Calculated properties

Task: estimate the MS0 result for Zr3Co8In [P3m1] (no spin) (remark: doubtful: it includes the strain energy of another functional's geometry).
Answer: ΔE vs. the FM-initialized calculation 243.0 meV per Co atom

Task: estimate the SOGGA11 result for Co3Pd2 [R-3m] (spins alternating (11-20) planes) (remark: doubtful: it includes the strain energy of another functional's geometry).
Answer: ΔE vs. the FM-initialized calculation 237.6 meV per Co atom

Q: What does vdW-DF2 give for orthorhombic Co2B [#70] (non-spin-polarized) (remark: doubtful: it includes the strain energy of another functional's geometry)?
A: The ΔE vs. the FM-initialized calculation is 100.6 meV per Co atom.

Task: estimate the WC result for Co6BSiGe [P-6] (no spin) (remark: doubtful: it includes the strain energy of another functional's geometry).
Answer: ΔE vs. the FM-initialized calculation 32.64 meV per Co atom

Q: What does LDA give for B2 CoSi (non-spin-polarized) (remark: doubtful: it includes the strain energy of another functional's geometry)?
A: The ΔE vs. the FM-initialized calculation is 6.03 meV per Co atom.

Task: estimate the r2SCAN result for tetragonal CoLaGe [#129] (ferromagnetic (100) planes stacked antiferromagnetically) (remark: doubtful).
Answer: ΔE vs. the FM-initialized calculation 37.86 meV per Co atom

Task: estimate the r2SCAN result for Y2CoWO6 [R-3] (spins alternating (10-11) planes) (remark: doubtful: the cells may differ in a second way, such as a distortion that only some of them made, so their differences needn't come from the stated change).
Answer: ΔE vs. the FM-initialized calculation -65.94 meV per Co atom

Q: What does optB88-vdW give for orthorhombic Ga2CoO6 [#58] (non-spin-polarized) (remark: doubtful: it includes the strain energy of another functional's geometry)?
A: The ΔE vs. the FM-initialized calculation is 240.4 meV per Co atom.

Q: What does AM05 give for cubic Co2W [#227] (non-spin-polarized) (remark: doubtful: it includes the strain energy of another functional's geometry)?
A: The ΔE vs. the FM-initialized calculation is -0.03 meV per Co atom.

Task: estimate the HSE06 result for monoclinic Co8BC3 [#12] (non-spin-polarized) (remark: doubtful: it includes the strain energy of another functional's geometry).
Answer: ΔE vs. the FM-initialized calculation 295.6 meV per Co atom

Q: What does r2SCAN-L give for Hf2CoIn [P4/mmm] (no spin) (remark: doubtful: it includes the strain energy of another functional's geometry)?
A: The ΔE vs. the FM-initialized calculation is 304.3 meV per Co atom.

Q: What does PBEsol+SOC give for tetragonal Co4Si [#87] (ferromagnetic (001) planes stacked antiferromagnetically) (remark: doubtful: it includes the strain energy of another functional's geometry)?
A: The ΔE vs. the FM-initialized calculation is -11.19 meV per Co atom.

Q: What does PBEsol+SOC give for orthorhombic CoLiCl3 [#36] (ferromagnetic (001) planes stacked antiferromagnetically) (remark: doubtful: it includes the strain energy of another functional's geometry)?
A: The ΔE vs. the FM-initialized calculation is 0.98 meV per Co atom.

Task: estimate the HSE06 result for Y2Co4Si3P [P4mm] (no spin) (remark: doubtful: it includes the strain energy of another functional's geometry).
Answer: ΔE vs. the FM-initialized calculation 67.35 meV per Co atom

Q: What does MS1 give for Nb2CoAl4 [Cm] (no spin) (remark: doubtful: it includes the strain energy of another functional's geometry)?
A: The ΔE vs. the FM-initialized calculation is 379.1 meV per Co atom.

Q: What does PBEsol give for hexagonal InCoLa3S7 [#173] (ferromagnetic (0001) planes stacked antiferromagnetically) (remark: doubtful: the cells may differ in a second way, such as a distortion that only some of them made, so their differences needn't come from the stated change)?
A: The ΔE vs. the FM-initialized calculation is -19.67 meV per Co atom.

Q: What does r2SCAN-L give for tetragonal CoScC [#131] (ferromagnetic (001) planes stacked antiferromagnetically) (remark: doubtful: it includes the strain energy of another functional's geometry)?
A: The ΔE vs. the FM-initialized calculation is 28.98 meV per Co atom.

Q: What does RPA@PBEsol give for hexagonal PdCo3 [#194] (non-spin-polarized) (remark: doubtful: it includes the strain energy of another functional's geometry)?
A: The ΔE vs. the FM-initialized calculation is 466.3 meV per Co atom.

Q: What does WC give for rhombohedral Al4AgCo2 [#166] (non-spin-polarized) (remark: doubtful: it includes the strain energy of another functional's geometry)?
A: The ΔE vs. the FM-initialized calculation is 19.06 meV per Co atom.

Task: estimate the r2SCAN result for tetragonal Pt4Co [#139] (ferromagnetic (110) planes stacked antiferromagnetically) (remark: doubtful: it includes the strain energy of another functional's geometry).
Answer: ΔE vs. the FM-initialized calculation 190.4 meV per Co atom

Q: What does SCAN give for orthorhombic CoCdF5 [#71] (non-spin-polarized) (remark: doubtful: it includes the strain energy of another functional's geometry)?
A: The ΔE vs. the FM-initialized calculation is -207.6 meV per Co atom.

Q: What does r2SCAN give for orthorhombic Zn2Co3B2 [#65] (ferromagnetic (001) planes stacked antiferromagnetically) (remark: doubtful: it includes the strain energy of another functional's geometry)?
A: The ΔE vs. the FM-initialized calculation is 40.48 meV per Co atom.

Task: estimate the HSE06 result for cubic Co3Si [#221] (ferromagnetic (111) planes stacked antiferromagnetically) (remark: doubtful: it includes the strain energy of another functional's geometry).
Answer: ΔE vs. the FM-initialized calculation 190.0 meV per Co atom

Q: What does PBEsol give for orthorhombic CoAu5 [#65] (non-spin-polarized) (remark: doubtful)?
A: The ΔE vs. the FM-initialized calculation is 242.9 meV per Co atom.

Task: estimate the OFR2 result for triclinic ordered CoAl0.5In0.5O4 [#2] (non-spin-polarized) (remark: doubtful: it includes the strain energy of another functional's geometry).
Answer: ΔE vs. the FM-initialized calculation 234.3 meV per Co atom

Q: What does r2SCAN give for CoAl6 [R-3m] (spins alternating (11-20) planes) (remark: doubtful: it includes the strain energy of another functional's geometry)?
A: The ΔE vs. the FM-initialized calculation is 89.82 meV per Co atom.

Q: What does HSE06 give for hexagonal AlCoLa3S7 [#173] (non-spin-polarized) (remark: doubtful: it includes the strain energy of another functional's geometry)?
A: The ΔE vs. the FM-initialized calculation is 1596 meV per Co atom.

Q: What does BEEF-vdW give for Co5Al4Ge [P4/mmm] (no spin) (remark: doubtful: it includes the strain energy of another functional's geometry)?
A: The ΔE vs. the FM-initialized calculation is 16.04 meV per Co atom.

Task: estimate the vdW-DF-C09 result for monoclinic Sn4Co3 [#12] (non-spin-polarized) (remark: doubtful: it includes the strain energy of another functional's geometry).
Answer: ΔE vs. the FM-initialized calculation 5.23 meV per Co atom

Task: estimate the PBEsol result for tetragonal Pd4Co [#87] (non-spin-polarized) (remark: doubtful).
Answer: ΔE vs. the FM-initialized calculation 578.5 meV per Co atom

Task: estimate the optPBE-vdW result for tetragonal Pt2Co [#141] (non-spin-polarized) (remark: doubtful: it includes the strain energy of another functional's geometry).
Answer: ΔE vs. the FM-initialized calculation 418.2 meV per Co atom

Q: What does vdW-DF-C09 give for trigonal Al2Co7 [#164] (non-spin-polarized) (remark: doubtful: it includes the strain energy of another functional's geometry)?
A: The ΔE vs. the FM-initialized calculation is 179.4 meV per Co atom.